In experiments on In2BaSb4 (Pnma), the band gap is 0.1 eV (approximate). Within HSE06 hybrid DFT, In<sub>2</sub>BaSb<sub>4</sub> (space group No. 62) is found to have a theoretical energy gap of 0.56 eV.
MgCsP (space group No. 129) was studied in r²SCAN+rVV10, where its theoretical energy gap equals 1.54 eV.
Sr3Ga2O6 (space group R3) was studied in HSE06 hybrid DFT, where its theoretical energy gap equals 4.55 eV.
Experimentally, SiTe (amorphous) has an optical gap of 1.24 eV (mobility edge to mobility edge transition, pump-probe reflectivity). Within G0W0 with spin-orbit coupling, SiTe (silicon monotelluride) (space group No. 36) is found to have a theoretical energy gap of 1.13 eV.
Within HSE06 hybrid DFT, AlGaMgTe<sub>4</sub> (space group No. 82) is found to have a theoretical energy gap of 2.24 eV.
Within HSE06 hybrid DFT, Cr2F5 (space group C2/c) is found to have a theoretical energy gap of 2.59 eV.
MgCu<sub>2</sub>SiTe<sub>3</sub>Se (space group No. 8) was studied in HSE06 hybrid DFT, where its theoretical energy gap equals 1.59 eV.
CdHgMg<sub>2</sub>S<sub>4</sub> (space group No. 121) was studied in G0W0 with spin-orbit coupling, where its theoretical energy gap equals 3.06 eV.